Q: What does HSE06 on r2SCAN geometries give for a recoiling O atom in MgO (space group Fm-3m) (bonded to 6 Mg, 184-atom cell at 0 K, kicked about 3° off [211], 33° from pointing at a bonded neighbour, on a line that passes 1.1 Å from the Mg atom 1.8 Å ahead, one trajectory after a recoil of 42.8 eV) (remark: not checked against measurements)?
A: The maximum potential energy along the trajectory relative to the perfect crystal is 32.30 eV.

Task: estimate the r2SCAN molecular dynamics result for a PKA on the Te sublattice of Sb$_{2}$Te$_{3}$ (tetradymite structure, recoiling atom with 3 Sb bonds, 140-atom supercell, 0 K, at the r2SCAN+rVV10 lattice, PKA moving along [0.09 0.91 -1 0.08], 16° from the nearest bond, trajectory line 0.8 Å from the Sb atom 2.9 Å ahead, single trajectory, PKA energy 17.2 eV).
Answer: potential energy increase ΔU with respect to the ideal lattice after 7.4 fs 0.40 eV, potential energy increase ΔU with respect to the ideal lattice after 11.89 fs 1.31 eV, potential energy increase ΔU with respect to the ideal lattice after 16.55 fs 3.17 eV, potential energy increase ΔU with respect to the ideal lattice after 24.46 fs 7.60 eV, potential energy increase ΔU with respect to the ideal lattice after 35.33 fs 6.35 eV and potential energy increase ΔU with respect to the ideal lattice after 53.07 fs 5.97 eV

Q: What does RPBE on r2SCAN geometries give for a PKA on the Sb sublattice of GaSb (space group F-43m) (primary knock-on atom with 4 bonds to Ga, given 15.7 eV of kinetic energy along [0.17 -1 0.01], 48° from head-on with a bonded neighbor, aimed 1.8 Å wide of the Ga atom 4.8 Å ahead, one 144-atom simulation at 0 K) (remark: not checked against measurements)?
A: The maximum potential energy along the trajectory relative to the perfect crystal is 11.40 eV.